clean Si-Co-Si trilayer-terminated CoSi2(111), surface Co atom (bonded to 7 Si, and to Ga of the adsorbate; 0.6 Å below the adsorbate-free surface's top heavy atom) beside reacted GaCl3 (split into Cl2Ga (on Co and Si) and Cl (on Co and Si)), coverage 0.91 × 10¹⁴ cm⁻² by r2SCAN on r2SCAN+rVV10 geometries (remark: other products may be lower) → net Bader charge of the cobalt atom in the ground state -1.09 e, Bader charge of Co with the core hole (hole charge included) -0.80 e
uncovered (0001) face of cobalt, surface Co atom (bonded to 9 Co, and to N of the adsorbate; 0.3 Å above the adsorbate-free surface's top heavy atom) beside intact adsorbed NEt3, coverage 1.19 × 10¹⁴ cm⁻² by r2SCAN on r2SCAN+rVV10 geometries → net Bader charge of the cobalt atom in the ground state 0.16 e, Bader charge of Co with the core hole (hole charge included) 0.05 e, local spin magnetic moment on Co in the ground state 1.89 Bohr magnetons, Co atomic spin moment (core-hole state) 0.58 Bohr magnetons